Simulation summary

compound; space group; functional; V/N [Å³/atom]
ScCoC2; P4/nmm; r2SCAN meta-GGA; 10.0
KLiZnSbP; P4/nmm; rev-vdW-DF2; 21.8
Rb4Bi3SbF16; P1; GGA-PBEsol; 16.5
LiCa3Al6O12; Cmm2; r2SCAN meta-GGA; 16.6